1. surface reaction NH_ads + O_ads → OH_ads + N_ads on Ru(10-15): harmonic transition-state theory on rev-vdW-DF2 (remark: this method missed its lab check on barriers) log10 of the forward rate constant in s⁻¹ (200 °C, per site at unit coverages) 6.2, log10 of the forward rate constant in s⁻¹ (300 °C, per site at unit coverages) 7.4, log10 of the forward rate constant in s⁻¹ (400 °C, per site at unit coverages) 8.2, log10 of the backward rate constant in s⁻¹ (300 °C, per site at unit coverages) 8.3
2. reaction MoO(acac)2(OH)* + H* → MoO(acac)2* + H2O* on Mo(321), acac: acetylacetonate: harmonic transition-state theory on RPBE//rev-vdW-DF2 (remark: a lower path, on which other bonds change too, may exist; only an estimate, as no saddle converged) log10 of the forward rate constant in s⁻¹ (200 °C, per site at unit coverages) -12.5, log10 of the forward rate constant in s⁻¹ (300 °C, per site at unit coverages) -7.8, log10 of the forward rate constant in s⁻¹ (400 °C, per site at unit coverages) -4.5, log10 of the backward rate constant in s⁻¹ (300 °C, per site at unit coverages) 2.2
3. fragmentation of adsorbed Ti(CH3)2 into Ti(CH3) and CH3 adspecies on Al-terminated Al3Ti(110): harmonic transition-state theory on r2SCAN+rVV10//rev-vdW-DF2 (remark: the same calculation in rev-vdW-DF2 missed its lab check on barriers) log10 of the forward rate constant in s⁻¹ (200 °C) 3.2, log10 of the forward rate constant in s⁻¹ (300 °C) 5.0, log10 of the forward rate constant in s⁻¹ (400 °C) 6.2, log10 of the backward rate constant in s⁻¹ (300 °C, per site at unit coverages) 9.4
4. reaction TiCl4* + SiI3* → TiCl3* + SiClI3* on Si-terminated C49-TiSi2(021) (axes a < c < b): harmonic transition-state theory on r2SCAN+rVV10//rev-vdW-DF2 (remark: the same calculation in rev-vdW-DF2 missed its lab check on barriers; the surface itself rearranges; an adsorbate has partly split; close to its periodic image, so may depend on the cell's size; DFT didn't follow the whole path) log10 of the forward rate constant in s⁻¹ (200 °C, per site at unit coverages) 10.7, log10 of the forward rate constant in s⁻¹ (300 °C, per site at unit coverages) 10.9, log10 of the forward rate constant in s⁻¹ (400 °C, per site at unit coverages) 11.0
5. the reaction BHF2* → BHF* + F* on Ir(211): harmonic transition-state theory on rev-vdW-DF2 (remark: this method missed its lab check on barriers; only an estimate, as no saddle converged) log10 of the forward rate constant in s⁻¹ (200 °C) 8.0, log10 of the forward rate constant in s⁻¹ (300 °C) 8.6, log10 of the forward rate constant in s⁻¹ (400 °C) 9.0, log10 of the backward rate constant in s⁻¹ (300 °C, per site at unit coverages) 10.0, log10 of the reaction probability per collision from the gas (300 °C) -4.4
6. Br loss from adsorbed MoOBr2 to give MoOBr* and Br* on β-Mo2N(001) with Mo/N termination: harmonic transition-state theory on RPBE//rev-vdW-DF2 log10 of the forward rate constant in s⁻¹ (200 °C) 8.4, log10 of the forward rate constant in s⁻¹ (300 °C) 9.2, log10 of the forward rate constant in s⁻¹ (400 °C) 9.7, log10 of the backward rate constant in s⁻¹ (300 °C, per site at unit coverages) 2.0
7. SiCH3(ads) + H(ads) → CH4(ads) + Si(ads) on Si-terminated tetragonal MoSi2(112): harmonic transition-state theory on RPBE//rev-vdW-DF2 (remark: the surface itself rearranges) log10 of the forward rate constant in s⁻¹ (200 °C, per site at unit coverages) -8.7, log10 of the forward rate constant in s⁻¹ (300 °C, per site at unit coverages) -4.8, log10 of the forward rate constant in s⁻¹ (400 °C, per site at unit coverages) -2.1, log10 of the backward rate constant in s⁻¹ (300 °C, per site at unit coverages) -5.4
8. reaction Rh(acac)(cod)* → Rh(CH3C(O)CHC(CH2)O)(cod)* + H* on Rh(111) precovered with 3.8 NH per nm², 1.57 nm² cell, acac: acetylacetonate, cod: 1,5-cyclooctadiene: harmonic transition-state theory on r2SCAN+rVV10//rev-vdW-DF2 (remark: the same calculation in rev-vdW-DF2 missed its lab check on clean surfaces' barriers; the barrier may be too high, as the path starts above the reactants' lowest state; the slab's lower magnetic state isn't used; may be too fast, as any rise to the separated fragments isn't counted) log10 of the forward rate constant in s⁻¹ (200 °C) 7.3, log10 of the forward rate constant in s⁻¹ (300 °C) 8.3, log10 of the forward rate constant in s⁻¹ (400 °C) 9.0